Computed values

Compound  Space group  Functional  Result
MgFeCrO₄  #74  r2SCAN+U  per-axis rms displacement of Mg atoms from equilibrium at 0 K 0.048 Å; per-axis rms displacement of Fe atoms from equilibrium at 0 K 0.039 Å; per-axis rms displacement of Cr atoms from equilibrium at 0 K 0.036 Å; per-axis rms displacement of O atoms from equilibrium at 0 K 0.051 Å
HgBeSe2  I-42d  DFT-r2SCAN  maximum longitudinal piezoelectric modulus e 0.15 C/m2; largest longitudinal piezoelectric charge coefficient 2.0 pC/N; maximum shear piezoelectric coefficient d 6.2 pC/N; unsigned hydrostatic piezo coefficient d_h 0.0 pC/N; maximum longitudinal piezoelectric voltage coefficient 14.8 mV m/N; maximum k_t² 0.1 %
NaPdZr₂F₁₁  #12  DFT-r2SCAN  energy above the ground-state hull 12 meV atom⁻¹; energy of cohesion 5.14 eV atom⁻¹; calculated density 3.85 g/cm3
Hf₃TiO₈  #121  DFT-r2SCAN  frequency of the most intense IR-active phonon 538 1/cm; I_IR of the strongest band 5395 km/mol; total integrated IR intensity 14004 km/mol; ω_LO,max 792 1/cm